Simulation summary

With HSE06 + spin-orbit coupling, we obtain for Ca2CdP2 (Cmc21) a undoped Seebeck coefficient with scattering by density of states (900 K) of -106 μV/K.
With r2SCAN+rVV10 and r2SCAN, we obtain for PbFCl-type BaHBr a hole polaron mass of 2.7 m_e.
Calculations on AuTiHf2N (P4/mmm) with DFT-r2SCAN yield a field gradient Vzz (Au) of -6.98 ×10²¹ V/m², a field gradient's asymmetry (Au) of 0.14, a quadrupole coupling size (Au) of 92.3 MHz and a highest NQR line (Au) of 46.3 MHz.
With HSE06 with a spin-orbit shift, we obtain for HfS2 on BiClTe a calculated lower sheet's gap of 1.337 eV and a calculated upper sheet's gap of 2.007 eV.
Calculations on NiLaCa2Ba (P4/mmm) with DFT-r2SCAN yield a plasma frequency of 1.97 eV, a rms Fermi velocity of 2.92 ×10⁵ m/s, a resistivity times mean free path of 39.9 ×10⁻¹⁶ Ω m², a lowest plasma frequency of 1.94 eV, a highest plasma frequency of 2.04 eV and a resistivity times mean free path along best axis of 35.5 ×10⁻¹⁶ Ω m².
Calculations on Cd4MgO5 (I-4) with DFT-r2SCAN yield a rms displacement along one axis at 298 K (Mg) of 0.095 Å, a rms displacement along one axis at 298 K (Cd) of 0.111 Å and a rms displacement along one axis at 298 K (O) of 0.106 Å.
With DFT-HSE06, we obtain for Bi2NdLi3S6 (C2/m) (remark: 4f levels left out) a calculated band gap with spin-orbit coupling of 2.04 eV and a calculated least direct gap with spin-orbit coupling of 2.34 eV.
Calculations on EuRa2TeO6 (Fm-3m) with r2SCAN+U yield a Curie temperature of 6.3 K, a mean field temperature of 8.0 K, a Curie Weiss temperature of 8.0 K, a magnon bandwidth of 0.83 meV, a spin wave stiffness of 3.5 meV Å² and an exchange stiffness of 0.06 pJ/m.
Calculations on Pt3Pd4Co (C2/m) with DFT-r2SCAN yield a states at the Fermi level per eV per atom of its element (Co 3d) of 0.67, a states at the Fermi level per eV per atom of its element (Pd 4d) of 0.96 and a states at the Fermi level per eV per atom of its element (Pt 5d) of 0.94.
Calculations on InCrVF6 (P312) with r2SCAN + spin-orbit coupling yield a magnetic anisotropy constant of -0.0033 MJ/m³ and a magnetic anisotropy energy of -0.0015 meV per magnetic atom.
With DFT-r2SCAN, we obtain for In3IrLa6 (Pnnm) a field gradient Vzz (Ir) of -39.8 ×10²¹ V/m², a field gradient's asymmetry (Ir) of 0.39, a quadrupole coupling size (Ir) of 786 MHz and a highest NQR line (Ir) of 403 MHz.
With r2SCAN with HSE06 band edges, we obtain for C on Si's site in open-framework Si (Si24) (Cmcm) (site 8f at 0 0.03 0.09, in the growth that favours it most) a formation energy with Fermi level at valence band top (charge 0) of 2.17 eV and a formation energy with Fermi level at valence band top (charge -1) of 3.61 eV.
Calculations on SnFe8 (I4/mmm) with r2SCAN + spin-orbit coupling yield an orbital moments (spins along c, Sn) of 0.004 μB and an orbital moments (spins along a, Sn) of 0.005 μB.
With DFT-r2SCAN, we obtain for NbV deposited on a-SiO2 (remark: a learned potential made the glass) a unrelaxed work of separation of 2.086 J/m².
With r2SCAN + spin-orbit coupling, we obtain for CrPdLi4O6 (C2) a magnetic anisotropy constant of 0.22 MJ/m³, a magnetic anisotropy energy of 0.14 meV per magnetic atom, a magnetic anisotropy field of 2.5 T, a magnetic hardness parameter of 2.36 and a bound on the energy product of 10 kJ/m³.
Calculations on Ga2Ir2NiCoTi2 (P-4m2) with r2SCAN + spin-orbit coupling yield an orbital moments (spins along c, Co) of 0.031 μB and an orbital moments (spins along a, Co) of 0.033 μB.